DFT results

S5Te3Zr4 (space group P3m1)
functional: BEEF-vdW
energy of formation: -1.32 eV/atom